DFT results

* La7Co2Ag2 in Imm2: r2SCAN meta-GGA interband contribution to ε2 at 0.5 eV 114, interband contribution to ε2 at 0.75 eV 68, interband contribution to ε2 at 1 eV 46, interband contribution to ε2 at 1.25 eV 33, interband contribution to ε2 at 1.5 eV 28, interband contribution to ε2 at 2 eV 20
* SrZnSi in P6_3/mmc: r2SCAN meta-GGA interband contribution to ε2 at 3 eV 8.3, interband contribution to ε2 at 5 eV 6.9